Calculated properties

1. (100) LiCa₃Te₄ surface in Pm3̄m, #221: r2SCAN+rVV10 E_surf 0.37 J/m2
2. (100) CdGeAsP surface in I2₁2₁2₁, #24: r2SCAN E_surf 0.75 J/m2
3. (101) Ag₂In₂TeSe₃ surface in C2, #5: r2SCAN+rVV10 E_surf 0.46 J/m2
4. (010) Ag₂ZnSiS₄ surface in Pc, #7: r2SCAN E_surf 0.28 J/m2
5. NaIrO3 in Cmcm, (010) surface: r2SCAN E_surf 0.74 J/m2
6. CBr3F in Pnma, (011) surface: r2SCAN+rVV10 E_surf 0.11 J/m2
7. (100) MgNiGe surface in Pnma, #62, ISPIN = 1: r2SCAN E_surf 1.19 J/m2
8. (101) Sr₃Al₂O₆ surface in P2₁, #4: r2SCAN E_surf 1.10 J/m2